DFT results

| Compound | Space group | Case | Theory | Result |
|---|---|---|---|---|
| CsGeFI<sub>2</sub> | P4/mmm | - | rev-vdW-DF2 | m<sub>e</sub>* 0.13 m_0 |
| trigonal InGaAl4N6 | P3m1 | under an applied pressure of 10 GPa | PBEsol | calculated lowest direct bandgap 1.505 eV |
| Sr<sub>4</sub>ZrSn<sub>3</sub>O<sub>12</sub> | Pmmm | pressure: 2 GPa | HSE03 | calculated band-gap energy 3.7 eV |
| GdRu<sub>2</sub> | Fd-3m | -1.2% biaxial strain parallel to (001) | LDA | crystal density 11.76 g/cm^3; average nearest-neighbor distance 2.742 Å; shortest Gd–neighbor distance in the first coordination shell 3.046 Å; maximum distance from Gd to its first-shell neighbors 3.207 Å; perpendicular strain ε<sub>⊥</sub> along the (001) normal 2.070 % |
| Al<sub>2</sub>B<sub>2</sub>N<sub>3</sub>Sb | P3m1 | - | PET-OMAD-S (machine-learned potential) | volume per atom 11 A^3/atom |
| NaLi<sub>2</sub>F<sub>3</sub> | Immm | pressure: 4.5 GPa | PBE | volume per atom 10 A^3/atom |
| Li<sub>3</sub>Au | Fm-3m | - | vdW-DF2 | minimum optical phonon frequency ω<sub>min</sub> at the Γ point (imaginary modes negative) 156.4 1/cm |
| ordered PbS0.2Se0.2Te0.6 | I4mm, #107 | - | HSE06 | calculated band-gap energy 0.9 eV |